Computed values

Q: What does r2SCAN give for Ga2TiO5 (space group Pnma)?
A: The formation energy from the elements is -2.50 eV atom⁻¹.

Task: estimate the r2SCANh result for Sr5Cu12ZrSi6Se24 (space group C2).
Answer: crystallographic density D<sub>x</sub> 5.02 g/cm³ and E<sub>compound</sub> − E<sub>competing</sub> phases 100 meV atom⁻¹